With r2SCAN+rVV10, we obtain for Li3CuCl4 in Pm-3m, cubic an energy of formation of -1.71 eV per atom.

With r2SCAN, we obtain for CsBiF6 in R-3, rhombohedral an energy of formation of -2.40 eV per atom.

With HSE06, we obtain for YCd2InS4 in R-3m, rhombohedral an energy of formation of -1.14 eV per atom.

Calculations on Li3MgCd2Sb3 in Imm2, orthorhombic with optB86b-vdW yield an energy of formation of -0.44 eV per atom.

With r2SCAN+rVV10, we obtain for LuTe5 in P4/nmm, tetragonal an energy of formation of -0.58 eV per atom.

With r2SCAN, we obtain for LiMg2AlO4 in Cmmm, orthorhombic an energy of formation of -2.96 eV per atom.

With r2SCAN, we obtain for SrCa3Pt in Cmmm, orthorhombic an energy of formation of -0.49 eV per atom.

In experiments on RhSi (P213), the formation enthalpy is -122.17 kJ/mol. Calculations on RhSi in Pnma, orthorhombic with r2SCAN+rVV10 yield an energy of formation of -0.85 eV per atom.

Calculations on KSrAu2Sb2 in P-3m1 with r2SCAN+rVV10 yield an energy of formation of -0.73 eV per atom.

With r2SCAN, we obtain for Li2CaSiO4 in Pmc21 an energy of formation of -2.90 eV per atom.

Calculations on ThGe2O6 in R32, rhombohedral with PBEsol yield an energy of formation of -2.24 eV per atom.

Calculations on Li4Mg2Pt3Ge3 in P3m1, trigonal with r2SCAN yield an energy of formation of -0.65 eV per atom.

With r2SCAN+rVV10, we obtain for MgGeN2 in Pmc21, orthorhombic an energy of formation of -0.75 eV per atom.

Experiment gives Mg2Ge (CaF2 type (C1), Fm-3m) a formation enthalpy of -115 kJ/mol (298 K). Calculations on Ni2In-type Mg2Ge with PBEsol yield an energy of formation of -0.15 eV per atom.

With r2SCAN, we obtain for BaLa4Ti4O15 in P-3c1 an energy of formation of -3.59 eV per atom.

Calculations on AuPbSn in F-43m, cubic with PBEsol yield an energy of formation of -0.06 eV per atom.